DFT results

crystal; symmetry; case; functional; remark; result
vanadium monocarbide (VC); Fm-3m; fluorine trapped by the vanadium vacancy, F next to 5 V and 10 C, host C displaced off the lattice sites, including the vacancy's formation, F taken from HF with release of H2, removed V referred to the pure element; r2SCAN+rVV10 on rescaled r2SCAN geometries; "not checked against measurements; run without spin, though r2SCAN would give the crystal moments"; "E_sol (no ZPE) 3.83 eV; impurity solution energy after r2SCAN zero-point correction 3.77 eV"
gas-phase dissociative ionization e⁻ + Zr(NHtBu)(OMe)3 → Zr(NHtBu)(OMe)2 + OCH3⁺ (rearranged) + 2 e⁻; -; -; ωB97M-V//ωB97X-D3(BJ); not checked against measurements; thermochemical onset at 0 K 12.01 eV
reaction PtO(MeCp)* → PtO* + (MeCp)* on Pt(111); -; -; r2SCAN+rVV10//rev-vdW-DF2; "the same calculation in rev-vdW-DF2 missed its lab check; an adsorbate's ring lies on the surface, and has nearly left its metal; may include the slab's own magnetism; the barrier may be far too high, as the path may not begin at the reactant's lowest pose"; Ea from the adsorbed reactant 0.78 eV
reaction Al(C2H5)(Cp)* → Al(C2H5)* + (Cp)* on Al/Rh-terminated RhAl(110); -; -; harmonic transition-state theory on rev-vdW-DF2; "this method missed its lab check on barriers; an adsorbate's ring lies on the surface, and has nearly left its metal"; "log10 of the forward rate coefficient in s⁻¹ at 200 °C 10.5; log10 of the forward rate coefficient in s⁻¹ at 300 °C 11.0; log10 of the forward rate coefficient in s⁻¹ at 400 °C 11.4"
Rh(acac)(CO)2* → Rh(acac)(CO)* + CO* on Rh(211) with 7.9 O per nm² preadsorbed; -; 1.78 nm² cell, acac: acetylacetonate; harmonic transition-state theory on RPBE//rev-vdW-DF2; may be too fast, as any rise to the separated fragments isn't counted; log10 of the probability of reaction per impinging gas molecule at 300 °C, provided the layer does not block it -28.3
amorphous In-Ga-Zn oxide (In:Ga:Zn = 4:1:1); -; Zn atom (bonded to 4 O at 1.90 to 2.05 Å), defect-free, quenched sample 6; r2SCAN meta-GGA; "such values missed their lab check; a learned potential made the glass"; "electric quadrupole interaction constant C_Q(⁶⁷Zn) -14.6 MHz; EFG tensor asymmetry 0.31"
fluorine substituting for oxygen in amorphous indium gallium zinc oxide (In:Ga:Zn = 1:3:6); -; at an O site originally bonded to Zn at 1.93 Å, Zn at 1.98 Å, Zn at 2.00 Å, Zn at 2.11 Å; HISS; "a learned potential made the glass; not checked against measurements; one site in one model"; Fermi level, counted upwards from the conduction band minimum, at which the ion takes two electrons and parts into a neutral O vacancy and a distant ion (charge +1) 0.25 eV
wurtzite gallium(III) nitride; P63mc; V_N-Li_Ga pair, charge 0, spin 1/2, about Cs symmetry, nucleus: N with 4 Ga at 1.91 to 1.98 Å, 1.91 Å from the atom with the most spin, mean of 2 alike; DD-PBE0 on HSE06 geometries; this charge is never the stable one; "¹⁴N Fermi contact hyperfine constant 7.23 MHz; dipolar hyperfine coupling T of ¹⁴N (A∥ = A_iso + 2T) 2.06 MHz; CQ(¹⁴N) 0.53 MHz; Voronoi atomic spin population ρ 0.041 electrons"
fluorine-terminated m-HfO2(001) with a bridging F density of 7.6 nm⁻²; -; "O atom (bonded to H and O, and to Hf of the surface; donating an H bond to F, donating an H bond to O; one of 2 alike) of intact adsorbed H2O2, coverage 0.95 per nm²"; r2SCAN ΔSCF on r2SCAN+rVV10 geometries; "not checked against measurements; one of several forms of this termination; the surface is metastable, as it has a lower form"; initial-state O 1s binding-energy shift referenced to O with H and O neighbors in gas-phase H2O2 1.72 eV
Au; Fm-3m; Sn on Au's site at the 1/2⟨110⟩ 60° dislocation, Burgers vector 1/2⟨110⟩, line along ⟨110⟩, glide plane (111), one defect per 8.7 Å of line; GGA-PBEsol; -; "Sn nearest-neighbour distance in bulk 2.90 Å; Löwdin atomic charge on Sn (bulk) -0.70 e"
the transition state for diffusion of S into the Si-terminated NbSi2(10-12) surface; -; 1.0 S atoms/nm², between its most stable site on the surface and that up to 2.15 Å deep; rev-vdW-DF2; the saddle leads to a state with a displaced host atom; "h_S above the clean-surface top atomic plane -2.18 Å; minimum S–Si interatomic distance 2.26 Å; minimum S–Nb interatomic distance 2.30 Å; Bader charge on S -1.32 e"
a Si vacancy with added 3 H near the interface of SiO2 on the polar faces of 4H-SiC; -; 0.7 Å into the 4H-SiC from interface 1, the Si face, (0001), of 4H-SiC against SiO2; r2SCAN meta-GGA; "one site in one model; one charge is only metastable; the same calculation in HSE06 missed its lab check"; thermodynamic charge-state transition energy (+1/0) measured from the valence band top of 4H-SiC -0.25 eV
amorphous In-Ga-Zn oxide (In:Ga:Zn = 1:3:2); -; "Ga atom (with a share of the trapped electrons; neighbours O at 1.84, 1.89 and 1.91 Å; nearest metal In at 2.70 Å; 1.37 Å from the defect) at an O vacancy with one H 3.8 Å away (charge -1; as H on metal; the missing O was bonded to 3 Ga; the metals nearest to the vacant site are Ga at 1.4 Å, In at 2.1 Å, Zn at 2.4 Å, Ga at 3.3 Å and Ga at 3.4 Å)"; r2SCAN ΔSCF; "not checked against measurements; a learned potential made the glass; metals trap two of the electrons, and in HSE06 such forms are almost never as stable as charge +1; without the cell's charged background, about 0.2 eV higher per unit of positive charge"; Ga 2p core-level binding energy shift relative to the Ga average in the defect-free film -0.62 eV
gas-phase adduct of Sn(CH3)2(OH)2 with H2O preceding protonolysis to Sn(CH3)(OH)3 and CH4; -; singlet; ωB97X-D3(BJ); -; "Sn-C bond length (bond that breaks during the reaction) 2.11 Å; Mayer bond order of the Sn–C bond broken in the reaction 1.07; H-O bond length (bond that breaks during the reaction) 0.98 Å; Mayer bond order of the H–O bond broken in the reaction 0.95; tin–oxygen distance for the bond that the reaction forms 3.21 Å; Mayer bond order (MBO) of the Sn–O bond created during the reaction 0.07"
alpha-Al2O3; R-3c; Ca on Al's site next to Hf on Al's site, in its lowest form at each charge; DD-r2SCAN; not checked against measurements; "lowest principal elastic dipole moment at charge 0 (positive sign: defect expands the lattice) 28.9 eV; intermediate eigenvalue of the elastic dipole tensor in charge state 0 (positive for lattice expansion) 43.2 eV; maximum eigenvalue of the elastic dipole tensor Pij for q = 0 (positive = expansive) 43.2 eV"
initially bare anatase TiO2(001), after adsorbing 0.8 HBr per nm²; -; 1.28 nm² cell; r2SCAN+rVV10; "a rebuilt layer, which a real surface needn't reach; from a provisional projection; the starting surface has a lower form"; "initial mean ICOHP of intact O–Ti backbonds, surface O later bonded to 1 added H -2.69 eV; final-state average ICOHP of the unbroken back bonds to Ti of surface O atoms having 1 added H neighbors -6.48 eV"